First-principles data

compound, case, functional, remark, activation energy barrier [eV]
slab of Ge(110) whose top-layer atoms are each capped with one F, "etch step (*Ge)GeF3 + *Ge-F → *Ge + *Ge + GeF4(g) (GeF4 leaving, with a neighbour's F; once the site has reacted with 2 F2), 1.36 nm² cell", rev-vdW-DF2//r²SCAN+rVV10, r2SCAN+rVV10 missed its lab check on barriers, 0.78